Compound & Space group & Theory & Modulus of rigidity (G) [GPa] & E [GPa] & measured \\
\hline
AuIrLi₂Zn₂ & P3̄m1 & r2SCAN & 30 & 82 & - \\
B₁₀C₂Ti₇ & P6̄m2 & PBE & 238 & 541 & - \\
ordered Hf₀.₅Ti₀.₅N & P4/nmm & r2SCAN & 171 & 422 & - \\
CuSi2P3 & Imm2 & r2SCAN & 64 & 159 & - \\
B₂C₂Mo₃Ru₂ & R3m & r2SCAN & 175 & 442 & - \\
Bi₂O₃ (bismuth(III) oxide) & Iba2 & r²SCAN+rVV10 & 28 & 67 & Bi2O3 (β (tetragonal)): Young's modulus 90 GPa (490 nm film on fused quartz, (021) oriented, nanoindentation) \\
Co₂FeS₆ & Pnnm & PBE & 78 & 196 & - \\
Be₈K₅O₁₂Rb₃ & Pm & r²SCAN+rVV10 & 20 & 54 & - \\